PET-MAD-S 1.6 (machine-learned potential) run on S2SeSr3 [P-3m1, #164] finished: lowest optical phonon at the zone centre (negative if imaginary) = 82.54 cm⁻¹, mean lattice thermal conductivity at 300 K = 6.452 W/(m K), lattice thermal conductivity across the c axis at 300 K = 6.577 W/(m K), lattice thermal conductivity along the c axis at 300 K = 6.202 W/(m K), mean lattice thermal conductivity at 300 K with a single isotope of each element = 6.560 W/(m K)
r²SCAN run on AsGa4InSb4 [R3m, #160] (remark: metallic, and in good metals electrons carry most of the heat; the lattice part leaves out scattering by electrons, so may be too high) finished: lowest optical phonon at the zone centre (negative if imaginary) = 30.80 cm⁻¹, mean lattice thermal conductivity at 300 K = 11.47 W/(m K), lattice thermal conductivity across the c axis at 300 K = 13.10 W/(m K), mean lattice thermal conductivity at 300 K with a single isotope of each element = 11.62 W/(m K)
GFN1-xTB (tight binding) run on 3R-niobium disulphide, +1.5% shear strain between [11-20] and [0001] (remark: doubtful: it relaxed to a cell whose proportions differ from the given one's by over 8%) finished: lowest optical phonon at the zone centre (negative if imaginary) = 151.2 cm⁻¹
PET-MAD-S 1.6 (machine-learned potential) run on C40 TaGe2 [P6422] finished: lowest optical phonon at the zone centre (negative if imaginary) = 108.0 cm⁻¹
GGA-PBEsol run on AgInS5Zn3 [P1, #1], at 4 GPa finished: lowest optical phonon at the zone centre (negative if imaginary) = 40.99 cm⁻¹, mean electronic relative permittivity = 6.713, long-wavelength refractive index (mean over directions) = 2.591; vs experiment: AgInS5Zn3 (phase not stated) at ambient pressure: refractive index 2.43 (at 639 nm, along c, 298 K)
PET-OMat-S (machine-learned potential) run on NbTaCN [P31m] finished: lowest optical phonon at the zone centre (negative if imaginary) = 140.0 cm⁻¹
SevenNet-0+D3(BJ) (machine-learned potential) run on Al2As2BiIn [Pm, #6], on the lattice of InAl2As2Sb finished: lowest optical phonon at the zone centre (negative if imaginary) = 16.28 cm⁻¹
GGA-PBEsol run on BaHInSn [P3m1, #156] finished: lowest optical phonon at the zone centre (negative if imaginary) = 87.91 cm⁻¹
PBEsol+D3(BJ) run on SrCO3 (strontium carbonate) [R3m, #160], -1% uniaxial strain along [1-100] finished: lowest optical phonon at the zone centre (negative if imaginary) = 186.2 cm⁻¹
r²SCAN run on Cd3Te5Zn2 [Imm2, #44] finished: lowest optical phonon at the zone centre (negative if imaginary) = 31.81 cm⁻¹, mean lattice thermal conductivity at 300 K = 4.279 W/(m K), mean lattice thermal conductivity at 300 K with a single isotope of each element = 4.342 W/(m K)
GGA-PBEsol run on Mo5NbRu2 [I4/mmm, #139] finished: lowest optical phonon at the zone centre (negative if imaginary) = -103.2 cm⁻¹
GGA-PBEsol run on beta-Ga2Se3 [Cc], +0.8% biaxial strain in the (001) plane finished: lowest optical phonon at the zone centre (negative if imaginary) = 50.97 cm⁻¹
MACE-MPA-0 (machine-learned potential) run on CoCu2SiSe4 [I-42m] (remark: not the ground state) finished: lowest optical phonon at the zone centre (negative if imaginary) = 69.08 cm⁻¹
rVV10 run on Cl6Mo [P-31m, #162] finished: lowest optical phonon at the zone centre (negative if imaginary) = 67.12 cm⁻¹
PET-OMat-S (machine-learned potential) run on AlGaSe4Sr [P4/nbm, #125] finished: lowest optical phonon at the zone centre (negative if imaginary) = 44.61 cm⁻¹
LDA run on CaCu2Sr [Fm-3m, #225] finished: lowest optical phonon at the zone centre (negative if imaginary) = 62.11 cm⁻¹